Calculated properties

With r2SCAN+rVV10, we obtain for Ta4CuS8 (P-1) a states at the Fermi level per eV per atom of its element (Cu 3d) of 0.13, a states at the Fermi level per eV per atom of its element (Ta 5d) of 0.93 and a states at the Fermi level per eV per atom of its element (S 3p) of 0.14.
With r²SCAN, we obtain for Ru12Sc2Si7 (P-6) a mean interband ε2 from 800 to 2500 nm of 50.
Calculations on the 99Ru Mössbauer resonance in AlPdRuTi (P4mm) with r²SCAN yield an isomer shift against Ru metal (Ru) of -0.22 mm/s, a quadrupole coupling (Ru) of -0.17 mm/s, a field gradient Vzz (Ru) of -2.14 ×10²¹ V/m² and a field gradient's asymmetry (Ru) of 0.00.
Calculations on La3Ni4Cu2 (C2/m) with r²SCAN yield a colour CIELAB (L*) of 79, a colour CIELAB (a*) of 0.00, a colour CIELAB (b*) of 1 and a colour CIELAB (C*) of 1.
With r²SCAN, we obtain for Cu2MnHfS4 (I-42m) a calculated band gap of 1.60 eV.
With r²SCAN, we obtain for Al4Pt3Ca2Ge (P-4m2) a nearest neighbours (Pt–Al) of 2.47 Å, a nearest neighbours (Al–Ge) of 2.56 Å and a nearest neighbours (Ca–Al) of 3.22 Å.
Calculations on MnPb2BaCl8 (P2/m) with r2SCAN+U+rVV10 yield a sizes of spin moments (with spin-orbit coupling, Mn) of 4.50 μB.
Calculations on Sn4Fe2La3 (C2/m) with r²SCAN yield a nearest neighbours (Fe–Sn) of 2.64 Å, a nearest neighbours (La–Fe) of 3.21 Å and a nearest neighbours (La–Sn) of 3.32 Å.
With r2SCAN+rVV10, we obtain for Fe4Ba5S11 (Pmn2_1) a largest spin moment within a sphere of 3.46 μB and a best other order less best altermagnet of -15 meV per magnetic atom.
With r2SCAN+U, we obtain for OsNiBa2O6 (P-3m1) a width of hyperbolic range of 0.04 eV and a mean interband ε2 from 800 to 2500 nm of 0.67.
With r2SCAN+rVV10, we obtain for LiBeInBr4 (P21/m) an energy of formation of -1.17 eV/atom.
With r²SCAN, we obtain for CaYPd2In4 (Amm2) a width of hyperbolic range of 0.00 eV and a mean interband ε2 from 800 to 2500 nm of 31.